Simulation summary

formula; case; theory; remark; quadrupole coupling C_Q of ¹⁷O [MHz]
low-density a-InGaZnO4 (ρ = 5.53 g/cm³); "O atom (bonded to 3 In and 1 Zn; 2.50 Å from the defect) at an O vacancy (charge +2; the missing O was bonded to 3 In; nearest metals In at 2.3 Å, In at 2.4 Å, In at 3.0 Å, Ga at 3.5 Å and In at 3.6 Å)"; LAK on r²SCAN geometries; "such values missed their lab check; a learned potential made the glass; includes a lasting rearrangement of the glass; the sign means little, as η is near 1"; 1.68